DFT results

LaY2P (R-3m)
functional: r2SCAN+rVV10
formation energy: -0.8 eV/atom